First-principles data

RPBE predicts that diffusive transport of sulfur along the Σ3[1-10](112) symmetric tilt GB in molybdenum (bcc) (remark: the same calculation in r2SCAN missed its lab check) has a ΔE for moving the solute from its most stable bulk Mo site to the segregation site (negative = downhill) of -0.54 eV.